Computed values

- an O vacancy with added H near the interface of amorphous Al2O3 on amorphous SiO2, 0.6 Å into the amorphous Al2O3 from interface 1: HISS (remark: one site in one model; a metastable level in HSE06; includes a wider rearrangement of the stack; the same calculation in HSE06 missed its lab check) trap energy E_T − E_V for the 0/-1 transition, with respect to the a-Al2O3 valence band 4.45 eV